First-principles data

rhombohedral Mg2Ge3S3Se2 (R-3m) was studied in PET-MAD-S 1.6 (machine-learned potential), where its C44 equals 49.31 GPa, its νH equals 0.249, its vL (polycrystal) equals 5.356 km/s, its polycrystalline shear wave velocity equals 3.096 km/s and its θD from the mean sound velocity equals 374.7 K.
Within HSE06, rhombohedral AgNi2Fe (R-3m) is found to have a formation energy per atom of 0.03 eV per atom.
MgInGaTe4 (I-4) was studied in PET-OMat-S (machine-learned potential), where its C44 equals 17.65 GPa, its νH equals 0.255, its vL (polycrystal) equals 2.838 km/s, its polycrystalline shear wave velocity equals 1.628 km/s and its θD from the mean sound velocity equals 164.8 K.
Within HSE06, LaAu4In (F-43m) is found to have a formation energy per atom of -0.53 eV per atom.
rhombohedral MgSiS3 (R-3) was studied in PET-OMat-S+D3(BJ) (machine-learned potential), where its B0 equals 87 GPa.
Within PBEsol, tetragonal AlZn2LiS4 (I-42m) is found to have an average electron effective mass of 0.24 m_0.
orthorhombic Au3SF2 (Immm) (+2.4% uniaxial strain along [100], other dimensions held) was studied in r²SCAN+D3(BJ), where its DOS near EF (about ±0.2 eV) equals 0.222 states/eV per atom, its E(ε) − E(0) equals 3.440 meV/atom and its tension-positive uniaxial stress equals 2.767 GPa.
Within r²SCAN+D3(BJ)-ATM, monoclinic In2Sr2O5 (C2/m) is found to have a formation energy per atom of -2.36 eV per atom.
orthorhombic Ni2IrCoW2Si6 (Fmm2) was studied in HISS, where its DOS near EF (about ±0.4 eV) equals 0.336 states/eV per atom and its formation energy referenced to the Pmm2 phases of WCoNiSi3 and WIrNiSi3 equals 0.805 meV/atom.
SnSeS4 (P2/m) was studied in DD-RSH-CAM, where its computed direct band gap equals 2.097 eV.
alpha-Ta2C (P-3m1) was studied in LDA (remark: doubtful: it includes the strain energy of another functional's geometry), where its formation energy per atom equals -0.63 eV per atom. As measured, Ta2C (P-3m1) has a formation enthalpy of -51 kcal/mol (298 K).
hexagonal W2GeC (P6_3/mmc) (on the lattice of Nb2GeC) was studied in LDA, where its computed band gap Eg equals 0.00 eV.